Computed values

r²SCAN with half a core hole run on amorphous 1:4:1 indium-gallium-zinc oxide, O atom (of those within 4 Å) whose 1s level changes most at an O vacancy (charge +2) (remark: such values missed their lab check; a learned potential made the glass; most sites include a lasting rearrangement of the glass) finished: normalized first moment of the O K-edge XAS (528 to 548 eV, 1 eV broadening, aligned to the measured ZnO peak), averaged across the 5 sites with bonds to 1 In and 2 Ga = 538.94 eV, centre of gravity of the oxygen K-edge absorption spectrum over 528–548 eV, with 1 eV broadening and calibration to the measured peak of ZnO, averaged across the 3 sites with 1 In, 1 Ga and 1 Zn as bonded neighbours = 538.75 eV, mean shift of the O K-edge absorption onset relative to the same atom in the defect-free structure (34 sites) = -0.20 eV, shift in the O K-edge onset energy relative to the same atom in the defect-free structure, lowest value among 34 sites = -1.32 eV, shift in the O K-edge onset energy relative to the same atom in the defect-free structure, highest value among 34 sites = 0.49 eV, 1σ spread in the O K-edge onset shift across 34 sites = 0.48 eV